{"formula": "InGa2AlAs2P2", "sg": "P2", "xc": "DFT-HSE06", "remark": "doubtful: it includes the strain energy of another functional's geometry", "energy of mixing ΔE_mix (reference states: InGa2AlP4 and InGa2AlAs4, both in space group P-42m) [meV/atom]": 7.312}